When BaP in C2/m, no. 12 is calculated with GGA-PBEsol, the G_VRH is 19.10 GPa, the VRH Young's modulus is 49.33 GPa, the ν_VRH is 0.291, the longitudinal wave velocity of the polycrystalline aggregate is 3.695 km/s, the speed of sound (shear waves, polycrystal) is 2.005 km/s and the θ_D from the mean sound velocity is 215.8 K.
When Si2N2O in Cmc21, no. 36 is calculated with DD-r2SCANH, the computed minimum direct band gap is 8.154 eV.